Within r2SCAN meta-GGA, CsCl-type ZnLa [Pm-3m, cubic] is found to have a shear modulus μ of 27 GPa and an E of 69 GPa.
Within r2SCAN meta-GGA, rhodium germanide (RhGe2) [Cmce, orthorhombic] is found to have a magnetic moment per atom of 0.0 μB per atom.
H at an interstitial site (H_i) in hafnium zirconium titanium nitride (HfZrTiN3) [P3_112, trigonal] was studied in r2SCAN meta-GGA, where its binding energy of a single interstitial H atom equals -1.57 eV, its ΔV on adding one H atom equals 2.7 Å^3 and its difference in total cell magnetic moment (with minus without one interstitial H atom) equals 0.22 Bohr magnetons.
Within r2SCAN meta-GGA, ThScCsBTe2 [P3m1, trigonal] is found to have a ρ of 6.06 g cm⁻³, an energy above the convex hull of competing phases of 310 meV/atom and a cohesive energy of 4.45 eV/atom.
Within r²SCAN+rVV10, yttrium palladium antimonide (YPdSb) [P6_3mc, hexagonal] is found to have a magnetic moment per atom of 0.0 μB per atom.
Sm2YAu3Sb4 [R-3m] was studied in r2SCAN meta-GGA, where its ρ equals 9.12 g cm⁻³, its energy above the convex hull of competing phases equals 200 meV/atom and its DOS(E_F) equals 0.41 per eV per atom.
the (100) cubic Laves phase Ir2Sr surface was studied in r2SCAN meta-GGA, where its surface energy γ equals 1.4 J/m2.
Within r2SCAN meta-GGA, the (001) surface of YTiSi [P4/nmm] (remark: on (001), C next to Y, H to Si and Y) is found to have a CH4 dissociation barrier starting from the gas-phase molecule at the r2SCAN level of 1.06 eV, a r2SCAN activation energy for dissociation of adsorbed CH4 of 1.16 eV, a r2SCAN transition-state energy for CH4 dissociation of 1.06 eV and a r2SCAN dissociative adsorption energy of CH4 (adjacent fragments) of 0.29 eV.
Within HSE06 hybrid DFT, Ba3Ta6Si4O26 [P-62m] is found to have a calculated E_gap of 4.7 eV.
potassium mercury oxide (K2HgO2) [I4/mmm, tetragonal] was studied in r2SCAN meta-GGA, where its magnetic moment per atom equals 0.0 μB per atom.
Within r²SCAN+rVV10, In2TiZrSi3Te [Cmcm, orthorhombic] is found to have a ΔE_f of -0.5 eV/atom.
cerium thorium oxide (Ce3ThO8) [Pm-3m, cubic] was studied in r2SCAN meta-GGA, where its ΔE_f equals -3.8 eV/atom.
Within HSE06 hybrid DFT, cesium magnesium hydride (Cs4Mg3H10) [I4/mmm, tetragonal] is found to have a calculated E_gap of 3.4 eV.
Within r2SCAN meta-GGA, Ta4CN3 [R3m, rhombohedral] is found to have a magnetic moment per atom of 0.0 μB per atom.
Within r2SCAN meta-GGA, holmium beryllium silicide (HoBeSi) [P6_3/mmc, hexagonal] is found to have a cell volume per atom of 17 Å³/atom.
Within r2SCAN meta-GGA, Fe2Au intermetallic [I4/mmm, tetragonal] is found to have a cell volume per atom of 14 Å³/atom.